crystal	system	theory	kinetic energy of the SiBr along the normal (at 81.56 fs) [eV]	kinetic energy of the SiBr along the normal (at 95.44 fs) [eV]	kinetic energy of the SiBr along the normal (at 107.73 fs) [eV]	kinetic energy of the SiBr along the normal (at 122.6 fs) [eV]
initially bare Si(100), with buckled dimers (p(2×2)), then modified (added Br: 6.8 per nm²)	recoil ejection of SiBr from the surface, kick along the outward normal to the group SiBr as a whole, which has 3 Si-Si bonds to the surface and whose Si lies 2.10 Å below the highest atom, 1.18 nm² cell at 0 K, one trajectory after a recoil of 16.57 eV	r2SCAN molecular dynamics	7.37	6.94	6.73	6.62